| Formula | System | Method | Remark | Segregation energy at the most stable site, relative to a substitutional site in bulk Rh (negative = favorable segregation) [eV] |
|---|---|---|---|---|
| Ru impurity at the Σ7 (321)[-111] symmetric tilt grain boundary of face-centered cubic Rh | one solute atom per 0.81 nm² | RPBE | the same calculation in r2SCAN missed its lab check | -0.05 |